Calculated properties

amorphous SiO$_{2}$ with 4.1 F/nm², ligand transfer F* + Al(C2H5)3 → C2H5* + AlF(C2H5)2, which hands C2H5 to a top Si atom (originally bonded to 3 O and 1 F), 1.45 nm² surface cell by ωB97M-V//r²SCAN+rVV10 with a CCSD(T) cluster correction (remark: r2SCAN+rVV10 missed its lab check on barriers; a higher saddle may lie on the way; a more strongly bound state lies off this path; one patch of a glass that a learned potential made; the surface is metastable, as it has a lower form) => highest overall barrier between any state and a later state, with the desorption step counted 1.08 eV